First-principles data

Ir₅RuMoTa (Pmm2) / HSEsol / mean density of states in a window of roughly ±0.2 eV centred on E$_{F}$: 0.281 states/eV per atom
Ti3Sn (Pm-3m), on the lattice of Sc3Sn / WC / mean density of states in a window of roughly ±0.2 eV centred on E$_{F}$: 2.103 states/eV per atom / average band velocity magnitude at E$_{F}$: 1.528 10⁵ m/s / spin polarization around the Fermi energy: -3.27 % / largest atomic spin magnetic moment: 0.676 Bohr magnetons
orthorhombic NiPd$_{3}$Fe$_{3}$Mn (Pmm2) / r2SCAN / mean density of states in a window of roughly ±0.2 eV centred on E$_{F}$: 0.554 states/eV per atom / spin polarization around the Fermi energy: -54.35 % / largest atomic spin magnetic moment: 3.790 Bohr magnetons
LaTa2Ge2 (I4/mmm) / PBEsol / mean density of states in a window of roughly ±0.2 eV centred on E$_{F}$: 0.331 states/eV per atom